DFT results

Task: estimate the DFT-r2SCAN result for In_Hf defect near the interface between amorphous HfO2 and the amorphous InGa3Zn2O8 beneath it (at a depth of 2.2 Å in amorphous HfO2 from interface 2, 6-fold coordinated by O) (remark: one site in one model; a metastable level in HSE06; the glass itself may hold the carrier; the same calculation in HSE06 missed its lab check).
Answer: (0/-1) charge transition level above the VBM of amorphous InGa3Zn2O8 0.18 eV

Q: What does DFT-r2SCAN give for near-interface C_O plus H in an a-Al2O3/a-InGa3Zn2O8 stack (1.0 Å into the a-InGa3Zn2O8 from interface 1) (remark: one site in one model; one charge is only metastable; the glass itself may hold the carrier; the passivant doesn't stay bonded at the defect; a nearby site is lower; a lower state of another sort isn't counted; includes a wider rearrangement of the stack; an unsure charge correction; its depth differs with its charge; the same calculation in HSE06 missed its lab check)?
A: The (+5/+4) charge transition level above the VBM of amorphous InGa3Zn2O8 is 2.59 eV.